Calculations on a cesium atom occupying a barium lattice site in BaSi2 (P6/mmm, hexagonal) (Cs doping level: 12.5%) with PBEsol yield a density of states within about 0.4 eV of the Fermi level of 0.519 states/eV per atom.
Calculations on neutral antisite arsenic on the phosphorus sublattice in AsP3 (R3, rhombohedral) (36-site supercell, μ_As at the As-rich limit) with r2SCAN yield a formation energy of 0.12 eV.
With r2SCAN, we obtain for an aluminum atom occupying an indium lattice site in Ga3InAs4 (Pmm2, orthorhombic) (1-in-4 replacement) a lattice constant a of 4.060 Å, a lattice constant b of 8.133 Å, a lattice constant c of 5.755 Å, a mean distance from the doped site to its 4 nearest neighbours of 2.464 Å and a change in volume per atom of -1.383 %.
With AM05, we obtain for a cadmium atom occupying a calcium lattice site in Al4Ca (I4/mmm, tetragonal) (1-in-9 replacement) a density of states within about 0.4 eV of the Fermi level of 0.361 states/eV per atom.
Calculations on a (100)-oriented slab of InAg5Sr (thickness ≈ 7 Å, Li substituted for the outermost Ag) with r2SCAN yield a work function of 2.80 eV.
With r2SCAN, we obtain for a (010) slab of In2PSb (Ima2, orthorhombic) (d_slab = 11.0 Å) an electron affinity of 4.01 eV.
With HSE06, we obtain for a (010) slab of SnAuScS2Se (Cmcm, orthorhombic) (d_slab = 7.0 Å) an ionization potential of 5.94 eV.
Calculations on a neutral Nb vacancy in Nb4NiGa (P4/mcc) (24-atom cell) with HSEsol yield a density of states within about 0.4 eV of the Fermi level of 0.658 states/eV per atom.